DFT results

Formula	Case	Method	Remark	(+1/0) charge transition level above the VBM of amorphous In2O3 [eV]
near-interface oxygen vacancy in a-HfO2/a-In2O3	layer: amorphous HfO2, distance from interface 1: 5.4 Å, bonded atoms: 2 Hf	TASK	one site in one model; one charge is only metastable; the same calculation in HSE06 missed its lab check	2.95